Calculated properties

elementary step CH3CH2OH* → CH2CH2OH* + H* over Mo(110) in the presence of 1.7 adsorbed PhEt molecules per nm², 1.75 nm² cell, PhEt: ethylbenzene by rev-vdW-DF2 (remark: this method missed its lab check on clean surfaces' barriers; the search may have missed a lower arrangement of the layer) → activation energy from the adsorbed reactant 0.70 eV, reverse barrier referenced to the products adsorbed separately 1.18 eV
reaction Ru(cod)(CO)3* → Ru(cyclo[CCH2CH2CHCHCH2CH2CH])(CO)3* + H* on Ru(0001) precovered with 10.1 H per nm², 1.59 nm² cell, cod: 1,5-cyclooctadiene by RPBE//rev-vdW-DF2 (remark: a bond is so stretched that an adsorbate may be little more than its pieces; a ligand is bound by another atom than usual; the barrier may be far too high, as the path may not begin at the reactant's lowest pose; the search may have missed a lower arrangement of the layer; only an estimate, as no saddle converged) → activation energy from the adsorbed reactant 0.73 eV